Compound & Symmetry & Method & Perceptual lightness L* & a* coordinate in CIELAB color space & Color parameter b* & Chroma C* \\
\hline
MoPd & Pmma & r2SCAN & 82 & 0.00 & 1 & 1 \\
Ca₂Rh₅GaB₂ & P4/mbm, No. 127 & r2SCAN & 74 & -1 & 8 & 8 \\
Y2Os2Ge2B & C2/m & r2SCAN & 70 & -2 & -4 & 4 \\
ScNbPd14 & P4/mmm & r2SCAN & 83 & 0.00 & 2 & 2 \\
Sc₃Ni₂RhSn₃ & P-62m, No. 189 & r2SCAN & 78 & -3 & 5 & 6 \\
Sr₃AgAl₃ & C2/m, No. 12 & r2SCAN & 76 & 2 & 0.00 & 2 \\
UScTc₂ & P4/mmm, No. 123 & r2SCAN & 84 & -3 & 5 & 6 \\
ScNi2Sn3 & I4/mmm & r2SCAN & 78 & 2 & 2 & 3 \\
Ba₂Ni₂Rh & R-3m, No. 166 & r2SCAN+rVV10 & 75 & 1 & 0.00 & 1 \\
Sr₂PtCuGa₄ & Amm2, No. 38 & r2SCAN & 76 & 8 & 5 & 9 \\
NdRh₂Si₂ & I4/mmm, No. 139 & r2SCAN & 76 & -1 & 13 & 13 \\
MgRhSn & P4/nmm, No. 129 & r2SCAN & 78 & -4 & 9 & 10 \\
Hf₂Ir₂Au & P4/mbm, No. 127 & r2SCAN & 76 & -3 & 4 & 5 \\
LaNi2Ga2 & P4/nmm & r2SCAN & 80 & 1 & 9 & 9 \\
LaIrPd & Imma, No. 74 & r2SCAN & 79 & 1 & 4 & 4 \\
CaRhSi4 & C2/m & r2SCAN & 77 & 1 & 3 & 3 \\
Ti₃Zn & Pm-3m, No. 221 & r2SCAN & 79 & 3 & 5 & 6 \\
HoAu & Pm-3m & r2SCAN & 72 & 10 & 12 & 16 \\
TiNiZn₃ & Pm-3m, No. 221 & r2SCAN & 76 & -5 & 5 & 7 \\
Pd₇Al₂Sn & I4/mmm, No. 139 & r2SCAN & 81 & -1 & 2 & 2 \\
YRuIrP2 & I-4m2 & r2SCAN & 75 & 3 & 7 & 7 \\
La₂Pd₃InSn₄ & P-4m2, No. 115 & r2SCAN & 77 & 1 & 3 & 3 \\
Pd4Au & Immm & r2SCAN & 85 & 1 & 4 & 4 \\
HfTi3Cu2 & P4mm & r2SCAN & 82 & -3 & 2 & 3 \\